HSE06 predicts that rhombohedral KPd2Te3 in R-3m has a calculated band gap of 0.52 eV.